{"formula": "reaction SiHCl₃* → SiHCl₂* + Cl* on Ni-terminated δ-Ni₂Si(100) (axes b < a < c) precovered with 2.9 PF₃ per nm²", "case": "slab area 1.05 × 10⁻¹⁴ cm² per cell", "xc": "r2SCAN+rVV10//rev-vdW-DF2", "remark": "the same calculation in rev-vdW-DF2 missed its lab check on clean surfaces' barriers; the layer rearranges into a higher form than its reference, and a lower one may exist", "reverse Ea relative to isolated adsorbed products [eV]": 1.38, "transition-state energy referenced to the vapor-phase reactant [eV]": -0.87, "ΔΔE_TS (covered − clean, each vs. gas phase) [eV]": 0.66}
{"formula": "reaction Si₂H₆* → SiH₃SiH₂* + H* on Ru/Si-terminated CsCl-type RuSi(110) with 2.1 trimethylenemethane (tmm) per nm² preadsorbed", "case": "0.97 nm² cell, tmm: trimethylenemethane", "xc": "optB88-vdW//rev-vdW-DF2", "remark": "the same calculation in rev-vdW-DF2 missed its lab check on clean surfaces' barriers; a bond is so stretched that an adsorbate may be little more than its pieces", "reverse Ea relative to isolated adsorbed products [eV]": 0.76}
{"formula": "the reaction SiH4* → SiH3* + H* on Si-terminated tetragonal WSi2(112) precovered with 7.2 Si per nm²", "case": "1.24 nm² cell", "xc": "r2SCAN+rVV10//rev-vdW-DF2", "remark": "the same calculation in rev-vdW-DF2 missed its lab check on clean surfaces' barriers; the surface itself rearranges; an adsorbed state may be short-lived", "reverse Ea relative to isolated adsorbed products [eV]": 1.80}
{"formula": "elementary step CH₃OH* → CH₃* + OH* on Ir(211) at an F precoverage of 12.8 nm⁻²", "case": "slab area 1.09 × 10⁻¹⁴ cm² per cell", "xc": "rev-vdW-DF2", "remark": "this method missed its lab check on clean surfaces' barriers; the layer rearranges into a higher form than its reference, and a lower one may exist; the barrier may be far too high, as the path may not begin at the reactant's lowest pose", "reverse Ea relative to isolated adsorbed products [eV]": 0.99}